1. ScZr4Ni5Sn5 (space group R3m): DFT (r2SCAN) density of states within about 0.4 eV of the Fermi energy 0.486 states/eV per atom
2. paramelaconite (Cu4O3), Be_Cu (4-fold site), with 12.5% beryllium: BEEF-vdW density of states within about 0.4 eV of the Fermi energy 0.334 states/eV per atom, spin polarization around the Fermi energy -6.80 %, net magnetic moment of the simulation cell (spin only) 2.224 μB, largest atomic spin magnetic moment 0.452 μB
3. Sn4AgPt3La2 (space group P-4m2, no. 115), Ge_Sn (site 2 of 3), 1-in-16 replacement: HISS density of states within about 0.4 eV of the Fermi energy 0.330 states/eV per atom
4. MgLaPd2Ga (space group I-4m2), Zr substituting for La, 1 in 5: DFT (r2SCAN) density of states within about 0.4 eV of the Fermi energy 0.540 states/eV per atom
5. Au2Pd3Ca (space group P6/mmm, no. 191): hybrid DFT (HSE06) density of states within about 0.4 eV of the Fermi energy 0.344 states/eV per atom
6. Ag3As2O8 (space group P-1, no. 2), neutral v_O (site 4 of 4), 26-site supercell: PBEsol+D3(BJ) density of states within about 0.4 eV of the Fermi energy 0.322 states/eV per atom
7. α-molybdenum diboride (space group P6/mmm, no. 191): hybrid DFT (HSE06) density of states within about 0.4 eV of the Fermi energy 0.395 states/eV per atom
8. W3P (space group I-42m), Se substituting for P, 25% Se: DFT (r2SCAN) density of states within about 0.4 eV of the Fermi energy 0.605 states/eV per atom
9. Ag2ZnY3 (space group P-3m1, no. 164): SCAN density of states within about 0.4 eV of the Fermi energy 0.650 states/eV per atom
10. Y3ZnN (space group Cmcm), (100) surface, 5.3 Å film: DFT (PBEsol) density of states within about 0.4 eV of the Fermi energy 0.976 states/eV per atom
11. Mo4Nb (space group I4/m, no. 87), Hf_Nb, 1-in-5 replacement: MS0 density of states within about 0.4 eV of the Fermi energy 0.519 states/eV per atom
12. CrInCuS4 (space group Imma, no. 74): hybrid DFT (HSE06) density of states within about 0.4 eV of the Fermi energy 0.197 states/eV per atom, spin polarization around the Fermi energy 49.79 %, largest atomic spin magnetic moment 2.952 μB
13. Cu3AsSe4 (space group I-42m, no. 121), Cd_Cu (site 1 of 2), with 16.7% cadmium: DFT (PBEsol) (remark: doubtful: the average over energy may be far from the value at the Fermi level itself, and can even change the other way) density of states within about 0.4 eV of the Fermi energy 0.360 states/eV per atom
14. Au6MgGe (space group P4/mmm, no. 123): r2SCAN+SOC density of states within about 0.4 eV of the Fermi energy 0.355 states/eV per atom
15. Al5RhY (space group P4/mmm, no. 123), neutral Y_Al (11-fold site), 56-site supercell: HSE12 (remark: doubtful) density of states within about 0.4 eV of the Fermi energy 0.202 states/eV per atom
16. Pd6ScMg (space group P4/mmm, no. 123), neutral Mg_Sc, 32-site supercell: hybrid DFT (HSE06) density of states within about 0.4 eV of the Fermi energy 0.579 states/eV per atom